## BiCl2F (P4/mmm, no. 123)
GGA-PBEsol results
remark: doubtful: the cell and its end members may not have kept one structure
energy of mixing from BiF3 and BiCl3 in the Pm-3m structure: 2.268 meV/atom

## Bi2Cl5F (I4/mmm)
PET-MAD-S 1.6 (machine-learned potential) results
remark: doubtful: the cell and its end members may not have kept one structure
energy of mixing from BiF3 and BiCl3 in the Pm-3m structure: 11.12 meV/atom